Simulation summary

Crystal	Space group	System	Method	Remark	Result
Rh5Pt4	I4/mmm	-	r2SCAN	-	field gradient Vzz (Pt) -0.47 ×10²¹ V/m²; field gradient's asymmetry (Pt) 0.01
HfNb2Co9	R-3m	-	r²SCAN with spin–orbit coupling	-	orbital moments (spins along c, Hf) -0.039 μB; orbital moments (spins along c, Nb) 0.010 μB; orbital moments (spins along a, Hf) -0.039 μB; orbital moments (spins along a, Nb) 0.012 μB
F-43m AlP(100) on F-43m CuCl(100), fit 2	-	-	r²SCAN+rVV10 with dielectric-dependent hybrid r²SCAN band edges	this method missed its lab check	valence offset (film less substrate) -0.10 eV
zirconium disilicide (021) (Cmcm) on top of zinc monoantimonide (100) (Pbca)	-	-	r²SCAN+rVV10 with HSE06 band edges	this method failed a lab check: a barrier's change between two metals on one substrate	electron barrier 0.54 eV; hole barrier 0.03 eV
R-Nb2O5	C2/m	interstitial O	r²SCAN with HSE06 band edges	further charges may be stable	transition level above valence band (+3/0) 1.00 eV; transition level below conduction band (+3/0) 2.72 eV
MgHf2O5	Cmcm	N on O's site, site 8f at 0 0.31 0.07, in the growth that favours it most	r²SCAN with HSE06 band edges	-	formation energy with Fermi level at valence band top (charge +2) -0.16 eV; formation energy with Fermi level at valence band top (charge 0) 2.46 eV; formation energy with Fermi level at valence band top (charge -1) 4.53 eV
tavorite Fe(SO4)F	C2/c	-	r²SCAN+U	-	rms displacement along one axis at 298 K (Fe) 0.078 Å; rms displacement along one axis at 298 K (S) 0.075 Å; rms displacement along one axis at 298 K (O) 0.106 Å; rms displacement along one axis at 298 K (F) 0.107 Å
Ba2IrGa	R3m	-	r²SCAN+rVV10	-	quadrupole coupling size (Ga) 46.4 MHz; highest NQR line (Ga) 23.2 MHz